Calculated properties

collision-limit rate theory on PW6B95-D3(BJ)//ωB97X-D3(BJ) run on gas-phase protolysis ScCp2Cl + N2H4 → Sc(NH2NH)Cp2 + HCl (remark: the same calculation in ωB97M-V missed its lab check on rates; no saddle was found, and the real rate may be far lower) finished: upper bound on log10(k∞/cm³ molecule⁻¹ s⁻¹) at 100 °C = -23.0, upper bound on log10(k∞/cm³ molecule⁻¹ s⁻¹) at 200 °C = -20.4, upper bound on log10(k∞/cm³ molecule⁻¹ s⁻¹) at 300 °C = -18.6, upper bound on log10(k∞/cm³ molecule⁻¹ s⁻¹) at 400 °C = -17.4
collision-limit rate theory on PW6B95-D3(BJ)//ωB97X-D3(BJ) run on vapor-phase conversion of Sc(C₂H₅)₂Cl and Zn(C₂H₅)₂ into Sc(C₂H₅)₃ and Zn(C₂H₅)Cl by exchange of ligands (remark: not checked against measurements; no saddle was found, and the real rate may be far lower) finished: upper bound on log10(k∞/cm³ molecule⁻¹ s⁻¹) at 100 °C = -20.2, upper bound on log10(k∞/cm³ molecule⁻¹ s⁻¹) at 200 °C = -17.8, upper bound on log10(k∞/cm³ molecule⁻¹ s⁻¹) at 300 °C = -16.3, upper bound on log10(k∞/cm³ molecule⁻¹ s⁻¹) at 400 °C = -15.2
collision-limit rate theory on CCSD(T)//ωB97X-D3(BJ) run on vapor-phase protolysis SnCl₂ + (CH₃)₂NNH₂ -> Sn(CH₃N(CH₃)NH)Cl + HCl (remark: the same calculation in ωB97M-V missed its lab check on rates; no saddle was found, and the real rate may be far lower) finished: upper bound on log10(k∞/cm³ molecule⁻¹ s⁻¹) at 100 °C = -19.5, upper bound on log10(k∞/cm³ molecule⁻¹ s⁻¹) at 200 °C = -17.7, upper bound on log10(k∞/cm³ molecule⁻¹ s⁻¹) at 300 °C = -16.5, upper bound on log10(k∞/cm³ molecule⁻¹ s⁻¹) at 400 °C = -15.7
collision-limit rate theory on r²SCAN-D4//ωB97X-D3(BJ) run on vapor-phase conversion of TaHF₄ and AlH₃ into TaH₂F₃ and AlH₂F by exchange of ligands (remark: not checked against measurements; no saddle was found, and the real rate may be far lower; the pair may be trapped as a complex) finished: upper bound on log10(k∞/cm³ molecule⁻¹ s⁻¹) at 100 °C = -9.6, upper bound on log10(k∞/cm³ molecule⁻¹ s⁻¹) at 200 °C = -9.5, upper bound on log10(k∞/cm³ molecule⁻¹ s⁻¹) at 300 °C = -9.5, upper bound on log10(k∞/cm³ molecule⁻¹ s⁻¹) at 400 °C = -9.4
collision theory for hard spheres 5 Å across run on bimolecular gas-phase insertion step SiHCl + TaF₅ → Ta(SiHClF)F₄ (remark: not checked against measurements; no saddle was found, and the real rate may be far lower; may be far slower at low pressure) finished: upper bound on log10(k∞/cm³ molecule⁻¹ s⁻¹) at 100 °C = -9.5, upper bound on log10(k∞/cm³ molecule⁻¹ s⁻¹) at 200 °C = -9.5, upper bound on log10(k∞/cm³ molecule⁻¹ s⁻¹) at 300 °C = -9.4, upper bound on log10(k∞/cm³ molecule⁻¹ s⁻¹) at 400 °C = -9.4
collision-limit rate theory on r²SCAN-D4//ωB97X-D3(BJ) run on gas-phase ligand exchange Co(tmeda)Cl2 + Al(CH3)3 → Co(tmeda)(CH3)Cl + Al(CH3)2Cl, tmeda: tetramethylethylenediamine (remark: not checked against measurements; no saddle was found, and the real rate may be far lower) finished: upper bound on log10(k∞/cm³ molecule⁻¹ s⁻¹) at 100 °C = -12.2, upper bound on log10(k∞/cm³ molecule⁻¹ s⁻¹) at 200 °C = -11.4, upper bound on log10(k∞/cm³ molecule⁻¹ s⁻¹) at 300 °C = -10.9, upper bound on log10(k∞/cm³ molecule⁻¹ s⁻¹) at 400 °C = -10.5
collision theory for hard spheres 5 Å across run on vapour-phase ligand metathesis AlHCl₂ + AlH₃ → 2 AlH₂Cl (remark: not checked against measurements; no saddle was found, and the real rate may be far lower) finished: upper bound on log10(k∞/cm³ molecule⁻¹ s⁻¹) at 100 °C = -9.4, upper bound on log10(k∞/cm³ molecule⁻¹ s⁻¹) at 200 °C = -9.3, upper bound on log10(k∞/cm³ molecule⁻¹ s⁻¹) at 300 °C = -9.3, upper bound on log10(k∞/cm³ molecule⁻¹ s⁻¹) at 400 °C = -9.3
collision-limit rate theory on PBE0-D3(BJ)//ωB97X-D3(BJ) run on the gas-phase protolysis RhCl(PF3)2 + HN(CH3)2 → Rh(N(CH3)2)(PF3)2 + HCl (remark: the same calculation in ωB97M-V missed its lab check on rates; no saddle was found, and the real rate may be far lower; the pair may be trapped as a complex) finished: upper bound on log10(k∞/cm³ molecule⁻¹ s⁻¹) at 100 °C = -19.7, upper bound on log10(k∞/cm³ molecule⁻¹ s⁻¹) at 200 °C = -17.8, upper bound on log10(k∞/cm³ molecule⁻¹ s⁻¹) at 300 °C = -16.6, upper bound on log10(k∞/cm³ molecule⁻¹ s⁻¹) at 400 °C = -15.7